| crystal | space group | case | functional | remark | result |
|---|---|---|---|---|---|
| Li2O | Fm-3m | +4.5% uniaxial strain along [001], other dimensions held | rigid-ion Morse (force field) | - | lowest Γ-point phonon frequency excluding acoustic modes (imaginary reported as negative) 426.5 cm^-1 |
| ordered TiS₁.₂₅Se₀.₇₅ | Pm | constrained to the Zr₄S₅Se₃ lattice | r2SCAN+rVV10 | - | lowest Γ-point phonon frequency excluding acoustic modes (imaginary reported as negative) -68.68 cm^-1 |
| CdCaSrAsSb | Cmc2₁ | -1% [100] uniaxial strain | HSE06 | - | lowest Γ-point phonon frequency excluding acoustic modes (imaginary reported as negative) 51.96 cm^-1 |
| CuSr₂Si | R3m | - | MACE-MPA-0 (machine-learned potential) | - | lowest Γ-point phonon frequency excluding acoustic modes (imaginary reported as negative) 77.89 cm^-1 |
| Mo₂TaTiO₆ | R3 | - | PBEsol | - | lowest Γ-point phonon frequency excluding acoustic modes (imaginary reported as negative) 109.3 cm^-1 |
| CoKO₂ | P4/nmm | (001)-plane biaxial strain: +2% | PBEsol | not the ground state; doubtful: two programs disagree under PBEsol | lowest Γ-point phonon frequency excluding acoustic modes (imaginary reported as negative) 95.05 cm^-1 |
| delafossite CoPdO₂ | - | (0001)-plane biaxial strain: +1.2% | HSE06 | - | lowest Γ-point phonon frequency excluding acoustic modes (imaginary reported as negative) 171.6 cm^-1 |
| GaRh₂Li | Fm3̄m | constrained to the LiRh₂Al lattice | GAM | - | lowest Γ-point phonon frequency excluding acoustic modes (imaginary reported as negative) 190.5 cm^-1 |
| stannite CdCu₂GeSe₄ | I4̄2m | +0.8% [100] uniaxial strain | PBEsol | - | lowest Γ-point phonon frequency excluding acoustic modes (imaginary reported as negative) 43.65 cm^-1 |
| TaLi₃O₄ | C2/m | (001)-plane biaxial strain: -1% | PBEsol | - | lowest Γ-point phonon frequency excluding acoustic modes (imaginary reported as negative) 117.5 cm^-1; direction-averaged lattice contribution to the thermal conductivity at room temperature 8.740 W/(m K); mean κ_lat of the monoisotopic crystal at room temperature 8.770 W/(m K) |
| LaNiAs | I41md | on the lattice of LaPtAs | HSE06 | - | lowest Γ-point phonon frequency excluding acoustic modes (imaginary reported as negative) 60.31 cm^-1 |
| SiC | Imm2 | (001)-plane biaxial strain: +3% | r²SCAN | - | lowest Γ-point phonon frequency excluding acoustic modes (imaginary reported as negative) 328.3 cm^-1 |
| antimonselite (Sb₂Se₃) | - | (010)-plane biaxial strain: -1% | HSE06+D3 | - | lowest Γ-point phonon frequency excluding acoustic modes (imaginary reported as negative) 16.38 cm^-1 |
| AgNi₃Ru₂ | P4/mmm | - | HSE12s | - | lowest Γ-point phonon frequency excluding acoustic modes (imaginary reported as negative) 84.18 cm^-1 |
| In₃Cu₃SeS₅ | P31m | - | r²SCAN | - | lowest Γ-point phonon frequency excluding acoustic modes (imaginary reported as negative) 41.36 cm^-1 |
| Ga₃As₃Te₄Se₂ | P1̄ | - | PBEsol | - | lowest Γ-point phonon frequency excluding acoustic modes (imaginary reported as negative) -63.13 cm^-1 |